DFT results

Compound, Symmetry, Case, Method, Remark, Result
bixbyite In2O3, Ia-3, vacancy of In next to interstitial H, HSE06, -, binding energy E_b for (V_In–H_i)′′ from V_In′′′ + H_i• (> 0 is attractive) 2.55 eV
Dy(IO3)3, "P21/c, No. 14", "Ca_Dy, assuming phase equilibrium with the bulk decomposition products", r²SCAN with HSE06 band edges, -, defect formation energy at mid-gap 0.40 eV
rhombohedral AgBiSe2, R-3m, interstitial Bi, r²SCAN with HSE06 band edges, further charges may be stable, transition level ε(+3/+2) measured from the VBM 0.72 eV; transition level ε(+3/+2) measured down from the CBM 0.01 eV; transition level ε(+2/+1) measured from the VBM 0.72 eV; transition level ε(+2/+1) measured down from the CBM 0.00 eV; transition level ε(+1/0) measured from the VBM 0.72 eV; donor ionization energy (+1/0) 0.00 eV
GeSe1.938O0.062, "I-42d, No. 122", configurationally random alloy, r²SCAN+rVV10, -, formation energy per atom -0.34 eV/atom
HfZrO4, "Pc, No. 7", "diffusion of interstitial P, ordered ferroelectric, q=-1", r2SCAN, -, barrier to migration in the [0 0 1] direction 0.61 eV; upper limit of the migration energy within the (0 1 0) plane 1.29 eV; upper-bound estimate of the three-dimensional migration energy barrier 1.83 eV
(1-10)-oriented Ag2F5 surface, "P-1, No. 2", terminated by Ag over 2 F, r2SCAN, -, workfunction 7.80 eV
Ga2GeO5, "Cmcm, No. 63", small hole polaron, r2SCAN, -, energy gain upon self-trapping 0.74 eV; energy level above the valence band maximum 2.14 eV; lattice distortion energy 1.40 eV; hopping activation energy E_a 0.28 eV
rock-salt YN, -, "V_Y, growth conditions giving the lowest defect formation energy", r²SCAN with HSE06 band edges, -, defect formation energy at mid-gap 6.49 eV
(0001)-oriented BaGa(BO3)F2 surface, "P63/m, No. 176", "terminated by GaBO3 over F, from the bulk band edges", r2SCAN, -, ionisation energy 7.76 eV
(010)-oriented Ba3Zn6Si4TeO20 surface, "C2/m, No. 12", "terminated by half a layer of O over Si2O4, from the bulk band edges", r2SCAN, -, ionisation energy 7.03 eV
AgPdGaO4, Imma, "(101) surface, ending in half a plane of Ga over Ag, from the bulk band edges", HSE06, -, ionisation energy 5.47 eV
(0001)-oriented K5AuP2 surface, "P63/mmc, No. 194", terminated by K over P, r²SCAN+rVV10, -, mean in-plane tensile surface stress 0.5 N/m